Simulation summary

Compound  Symmetry  System  Functional  Remark  Surface formation energy [J/m^2]
Cd8O7Te  Fm-3m  (211) surface  DFT (r2SCAN)  perhaps lowered by a distortion  0.33
RbK2LiGe2Si2  Pmmn  (120) surface  DFT (r2SCAN)  -  0.34
MnW6Nb2  #164  (11-21)-oriented surface  DFT (r2SCAN)  -  3.28
Mn2Ti4Sc  #139  (103)-oriented surface  DFT (PBEsol)  -  1.98